Simulation summary

Crystal	Space group	System	Theory	Remark	Calculated band gap [eV]
C2H12F6N6Ti	C2/m	(001) biaxial strain, ε = -1.2%	evGW@r²SCAN	-	8.69
Ag2CuAl	P4/mmm	-	SCAN+rVV10	-	0.00
Ti2CoNiSi2	R3m	(0001) biaxial strain, ε = +1%	hybrid DFT (HSE06)	-	0.00
FeMn2S4	C2/m	-	hybrid DFT (HSE06)	doubtful: the cell isn't fully relaxed	0.00